Calculated properties

Compound & System & Functional & Remark & Result \\
\hline
methyl-functionalized amorphous SiO$_{2}$ (model of SiOCH) with 2.8 Si-CH$_{3}$/nm² and 1.4 OH/nm² & reaction Ru(tmm)(CO)3 → Ru(tmm)(CO)2* + CO (Ru(tmm)(CO)3 = tricarbonyl(trimethylenemethane)ruthenium) at a full inhibitor layer of methanesulfonic acid (bound by MeSO3H + OH* → CH3SO3* + H2O; 0.7 per nm²), 1.45 nm² cell, gas at 10 Pa & transition-state theory on optB88-vdW//r²SCAN+rVV10 & not checked against measurements; one patch of a glass that a learned potential made; the slab may have a lower form; with estimated vibrations & Arrhenius activation energy of the reaction from the adsorbed state at 250 °C 1.71 eV; log10 of the first-order rate constant for reaction of the adsorbed species, in s⁻¹, at 250 °C -3.4; common logarithm of the rate coefficient for the reverse process (per second) at 250 °C 10.6; Arrhenius activation energy for desorption of the gaseous product at 250 °C 0.28 eV; log10 of the desorption rate constant of the gaseous product in s⁻¹ at 250 °C 11.3; log10 of the fraction of impinging molecules that react at 250 °C -15.9 \\
a-Si$_{3}$N$_{4}$ slab terminated by NH$_{2}$ (4.3 nm⁻²) and NH (4.3 nm⁻²) & reaction N-H* + Hf(OtBu)4 → N-Hf(OtBu)3* + tBuOH (Hf(OtBu)4 = tetrakis(tert-butoxo)hafnium) at a full inhibitor layer of acetic acid (bound by AcOH + NH2* → C2H3O2* + NH3; 4.3 per nm²), less one molecule per cell,, 1.16 nm² cell, gas at 10 Pa & transition-state theory on r²SCAN+rVV10 & not checked against measurements; crowded by its periodic images; its edge-sharing tetrahedra may be unusually reactive; one patch of a glass that a learned potential made; the slab has a lower form; with estimated vibrations & Arrhenius activation energy of the reaction from the adsorbed state at 250 °C 2.26 eV; base-10 logarithm of the Arrhenius A factor for reaction from the adsorbed precursor state in s⁻¹ at 250 °C 13.1; log10 of the first-order rate constant for reaction of the adsorbed species, in s⁻¹, at 250 °C -8.7 \\
clean Ru(0001) surface & reaction HfCp(NMe2)3 → C11H22HfN3* + H* (by C-H scission; HfCp(NMe2)3 = (cyclopentadienyl)tris(dimethylamido)hafnium) at a full inhibitor layer of isopropanol (bound by iPrOH → C3H7O* + ½ H2; 3.8 per nm²), less one molecule per cell,, 1.57 nm² cell, gas at 10 Pa & transition-state theory on optB88-vdW//r²SCAN+rVV10 & not checked against measurements; an unconfirmed saddle; the inhibitors move aside, over an unknown barrier; with estimated vibrations & Arrhenius activation energy of the reaction from the adsorbed state at 250 °C 0.53 eV; log10 of the first-order rate constant for reaction of the adsorbed species, in s⁻¹, at 250 °C 8.0; common logarithm of the rate coefficient for the reverse process (per second) at 250 °C 6.3; log10 of the fraction of impinging molecules that react at 250 °C -3.3 \\
clean W(110) surface & reaction [C5H4N]* + Mo(NtBu)2(NMe2)2 → NMe2* + [C5H4N]Mo(NtBu)2(NMe2)* (Mo(NtBu)2(NMe2)2 = bis(tert-butylimido)bis(dimethylamido)molybdenum) at a full inhibitor layer of pyridine (bound by pyridine → C5H4N* + ½ H2; 4.7 per nm²), 1.48 nm² cell, gas at 10 Pa & transition-state theory on r²SCAN+rVV10 & not checked against measurements; from a constrained structure, not a true saddle; with estimated vibrations & Arrhenius activation energy of the reaction from the adsorbed state at 250 °C 5.02 eV; base-10 logarithm of the Arrhenius A factor for reaction from the adsorbed precursor state in s⁻¹ at 250 °C 9.3; log10 of the first-order rate constant for reaction of the adsorbed species, in s⁻¹, at 250 °C -39.1; log10 of the fraction of impinging molecules that react at 250 °C -52.7 \\